Calculated properties

transition-state theory on HSE06-D3(BJ)//r²SCAN+rVV10 run on methylated amorphous SiO2 with 2.8 Si-CH3/nm² and 1.4 OH/nm² (model of SiOCH), tricarbonyl(1,3-cyclohexadiene)ruthenium adsorbed, 1.45 nm² cell, gas at 10 Pa (remark: not checked against measurements; one patch of a glass that a learned potential made; the slab may have a lower form) finished: lg θeq for molecular adsorption at 250 °C, with no reactions considered = -8.1